Simulation summary

Calculations on Hf6C5O [No. 12] with SevenNet-0 (machine-learned potential) yield a bulk modulus of 239 GPa.
Calculations on Si substituting for Ga (site 5 of 6) in Ga6AlSb7 [P1] (1 in 12) with PBEsol (remark: doubtful) yield a ΔE_sub of 1.03 eV.
With optB88-vdW, we obtain for a neutral aluminum self-interstitial in ordered Ga3.5Al0.5N3P [No. 156] (48-atom supercell, referenced to the pure elements) (remark: doubtful: it includes the strain energy of another functional's geometry) a formation energy E_f of 1.55 eV.
With MGGAC, we obtain for Zr3Sn [No. 63] a density of states N(E) averaged over approximately EF ± 0.2 eV of 0.730 states/eV per atom.
Calculations on Ti3NbN [No. 166] with HSE03 yield a density of states N(E) averaged over approximately EF ± 0.4 eV of 0.497 states/eV per atom.
Experimentally, InPO4 (Cmcm) has a band gap of 3.8 eV. Calculations on InPO4 [No. 141] with HSE06 yield a computed largest energy gap near the Fermi level of 5.133 eV and a computed energy of the lowest unoccupied state relative to the highest occupied state of 5.133 eV.
With PBEsol, we obtain for Zr2TiPd3GeSi2 [No. 44] a lowest photon energy hν with α ≥ 10 μm⁻¹ of 1.502 eV, a R(589 nm) of 56.08 %, an index of refraction at 589 nm of 5.371, an optical extinction coefficient at a wavelength of 589 nm of 2.885, an index of refraction at 193 nm of 1.519 and an optical extinction coefficient at a wavelength of 193 nm of 2.739.
With PBEsol, we obtain for the TaV2N (001) surface [No. 12] (film thickness 5.6 Å) (remark: doubtful) a highest spin magnetic moment among all atomic sites of 0.815 μ_B.
Calculations on the (010) surface of VWGeSi3 [Amm2] (9.0 Å film) with PBEsol yield a ⟨dNN⟩ of 2.526 Å, a film thickness measured between the outermost atomic centers of 7.309 Å and a min. internuclear distance of 2.487 Å.
Calculations on V substituting for Se in Li4SeO5 [C2/c] (1 in 4) with PBEsol yield a total spin moment ms of the cell of 0.935 μ_B and a highest spin magnetic moment among all atomic sites of 0.132 μ_B.
Calculations on the (110) surface of MnGaSi [I4/mmm] (8.3 Å film) with HSE06 (remark: doubtful: it includes the strain energy of another functional's geometry) yield a surface formation energy of 0.50 J/m².
With TASK, we obtain for the (001) surface of ScPdP [Pnma] (7.4 Å film) a work function of 2.32 eV.
With PET-OMat-S+D3(BJ) (machine-learned potential), we obtain for Mg2Ge2Sb3As [C2] a cell volume per atom of 29.3 Å^3/atom.
Calculations on Ga substituting for Zn in Ba3Zn2P4 [C2/m] (1 in 8) with PBEsol yield a ΔE_sub of 0.05 eV.
Calculations on the Rh5Cu (110) surface [No. 12] (film thickness 10.2 Å) with vdW-DF3-opt2 (remark: doubtful: it includes the strain energy of another functional's geometry) yield a surface formation energy of 2.78 J/m².
Calculations on a neutral missing chlorine atom in vacancy-ordered double perovskite K2TiCl6 (supercell of 36 atoms) with PBEsol yield a total spin moment ms of the cell of 1 μ_B and a highest spin magnetic moment among all atomic sites of 0.245 μ_B.